Simulation summary

BLYP+D3(BJ) run on Al5Sb2PAs2 (Cm) (remark: doubtful: it includes the strain energy of another functional's geometry) finished: formation energy per atom = -0.48 eV atom⁻¹